Calculated properties

| Compound | Symmetry | Functional | Result |
|---|---|---|---|
| orthorhombic V12WSi3 | Pmmm | r²SCAN | occupation n_3d per V atom 4.0; occupied V 3d band centre relative to EF -1.59 eV; occupation n_5d per W atom 5.1; occupied W 5d band centre relative to EF -2.44 eV; occupation n_3p per Si atom 3.2; occupied Si 3p band centre relative to EF -3.58 eV |
| triclinic SrAg2ZrCl8 | P-1 | r2SCAN+rVV10 | occupation n_4d per Ag atom 9.9; centre of gravity of the occupied Ag 4d states with respect to the top of the valence band -1.73 eV; occupation n_4d per Zr atom 2.4; occupation n_3p per Cl atom 5.5; centre of gravity of the occupied Cl 3p states with respect to the top of the valence band -2.80 eV |
| LaYPdCu | Amm2 | r²SCAN | occupation n_4d per Pd atom 9.2; occupied Pd 4d band centre relative to EF -3.51 eV; occupation n_3d per Cu atom 9.7; occupied Cu 3d band centre relative to EF -3.18 eV |
| monoclinic SrSbAs | P21/m | r2SCAN+rVV10 | occupation n_5s per Sb atom 1.7; occupied Sb 5s band centre relative to EF -9.67 eV; occupation n_5p per Sb atom 3.3; occupation n_4s per As atom 1.7; occupied As 4s band centre relative to EF -10.46 eV; occupation n_4p per As atom 4.4 |
| trigonal KTi3Si2O(PO4)6 | P-31c | r2SCAN+U | occupation n_3p per P atom 1.0; occupied P 3p band centre relative to EF -8.16 eV; occupation n_2p per O atom 4.9; occupied O 2p band centre relative to EF -5.93 eV |
| monoclinic C6H15NO4 | C2 | r2SCAN+rVV10 | occupation n_2p per N atom 3.8; centre of gravity of the occupied N 2p states with respect to the top of the valence band -7.28 eV |
| C21H15ClO | Cc | r2SCAN+rVV10 | occupation n_2p per C atom 2.8; centre of gravity of the occupied C 2p states with respect to the top of the valence band -4.67 eV; occupation n_1s per H atom 0.7; centre of gravity of the occupied H 1s states with respect to the top of the valence band -5.73 eV; occupation n_2p per O atom 4.6; centre of gravity of the occupied O 2p states with respect to the top of the valence band -2.95 eV |
| PbZnVO4(OH) | Pnma | r²SCAN | occupation n_6s per Pb atom 1.9; centre of gravity of the occupied Pb 6s states with respect to the top of the valence band -5.15 eV; occupation n_6p per Pb atom 0.8; centre of gravity of the occupied Pb 6p states with respect to the top of the valence band -3.35 eV; occupation n_3d per Zn atom 9.9; centre of gravity of the occupied Zn 3d states with respect to the top of the valence band -4.38 eV |
| cubic Li2MgPb | Fm-3m | r²SCAN | occupation n_6s per Pb atom 1.7; occupied Pb 6s band centre relative to EF -8.78 eV; occupation n_6p per Pb atom 4.1; occupied Pb 6p band centre relative to EF -2.13 eV |
| rhombohedral ZnInAsSe | R3m | r2SCAN+rVV10 | occupation n_3d per Zn atom 10; centre of gravity of the occupied Zn 3d states with respect to the top of the valence band -7.04 eV; occupation n_5s per In atom 1.0; centre of gravity of the occupied In 5s states with respect to the top of the valence band -6.11 eV; occupation n_5p per In atom 1.7; occupation n_4s per As atom 1.5 |
| cubic ordered Sr0.5Ca0.5Rh2 | F-43m | r²SCAN | occupation n_4d per Rh atom 8.5; occupied Rh 4d band centre relative to EF -2.03 eV |
| tetragonal Sr2AgCuSe2F2 | P-4m2 | r²SCAN | occupation n_4d per Ag atom 9.8; centre of gravity of the occupied Ag 4d states with respect to the top of the valence band -4.06 eV; occupation n_3d per Cu atom 9.9; centre of gravity of the occupied Cu 3d states with respect to the top of the valence band -1.45 eV; occupation n_4p per Se atom 5.2; centre of gravity of the occupied Se 4p states with respect to the top of the valence band -2.85 eV |
| triclinic K3Tl2US6 | P-1 | r2SCAN+rVV10 | occupation n_3p per K atom 6.0; centre of gravity of the occupied K 3p states with respect to the top of the valence band -13.53 eV; occupation n_6s per Tl atom 1.6; centre of gravity of the occupied Tl 6s states with respect to the top of the valence band -4.35 eV; occupation n_6p per Tl atom 1.1; occupation n_6d per U atom 2.8 |
| BaNi5Sb2 | Immm | r²SCAN | occupation n_5p per Sb atom 3.9; occupied Sb 5p band centre relative to EF -3.77 eV |
| tetragonal ScNb2 | I4/mmm | r²SCAN | occupation n_3d per Sc atom 1.7; occupied Sc 3d band centre relative to EF -1.37 eV; occupation n_4d per Nb atom 4.4; occupied Nb 4d band centre relative to EF -1.59 eV |
| monoclinic Na2PbUS4 | P2/m | r²SCAN | occupation n_3p per S atom 4.7; centre of gravity of the occupied S 3p states with respect to the top of the valence band -2.85 eV |
| triclinic C12H12I3N2Sb | P-1 | r2SCAN+rVV10 | occupation n_5s per Sb atom 1.9; centre of gravity of the occupied Sb 5s states with respect to the top of the valence band -7.87 eV; occupation n_5p per Sb atom 2.1; centre of gravity of the occupied Sb 5p states with respect to the top of the valence band -3.57 eV; occupation n_5p per I atom 5.4; centre of gravity of the occupied I 5p states with respect to the top of the valence band -1.49 eV |
| rhombohedral KTl2BiBr6 | R3 | r2SCAN+rVV10 | occupation n_3p per K atom 6.0; centre of gravity of the occupied K 3p states with respect to the top of the valence band -12.13 eV; occupation n_6s per Tl atom 2.0; centre of gravity of the occupied Tl 6s states with respect to the top of the valence band -3.24 eV; occupation n_6p per Tl atom 0.8; occupation n_6s per Bi atom 2.0 |
| orthorhombic RbGaO2 | Pbca | r²SCAN | occupation n_4p per Rb atom 5.9; centre of gravity of the occupied Rb 4p states with respect to the top of the valence band -9.19 eV; occupation n_4s per Ga atom 0.5; centre of gravity of the occupied Ga 4s states with respect to the top of the valence band -5.07 eV; occupation n_4p per Ga atom 0.9; centre of gravity of the occupied Ga 4p states with respect to the top of the valence band -2.89 eV |
| CaAu4In | Cmcm | r²SCAN | occupation n_5d per Au atom 9.7; occupied Au 5d band centre relative to EF -4.60 eV; occupation n_5s per In atom 1.5; occupied In 5s band centre relative to EF -5.43 eV; occupation n_5p per In atom 2.2; occupied In 5p band centre relative to EF -3.35 eV |
| monoclinic Zr2PtGe | P21/m | r²SCAN | occupation n_4p per Ge atom 3.2; occupied Ge 4p band centre relative to EF -2.95 eV |
| monoclinic CsAcSnS4 | P21/m | r2SCAN+rVV10 | occupation n_5p per Cs atom 6.0; centre of gravity of the occupied Cs 5p states with respect to the top of the valence band -7.48 eV; occupation n_6d per Ac atom 1.7; occupation n_5f per Ac atom 0.5; centre of gravity of the occupied Ac 5f states with respect to the top of the valence band -2.86 eV; occupation n_5s per Sn atom 1.1 |
| monoclinic C12H12Cl2N4O4Pd | Cc | r2SCAN+rVV10 | occupation n_2p per N atom 2.9; centre of gravity of the occupied N 2p states with respect to the top of the valence band -6.87 eV; occupation n_1s per H atom 0.6; centre of gravity of the occupied H 1s states with respect to the top of the valence band -6.05 eV; occupation n_3p per Cl atom 5.5; centre of gravity of the occupied Cl 3p states with respect to the top of the valence band -1.88 eV |
| monoclinic Sr8In2Ge | C2/m | r²SCAN | occupation n_5s per In atom 1.6; occupied In 5s band centre relative to EF -5.18 eV; occupation n_5p per In atom 3.8; occupied In 5p band centre relative to EF -1.01 eV; occupation n_4s per Ge atom 1.8; occupied Ge 4s band centre relative to EF -7.84 eV |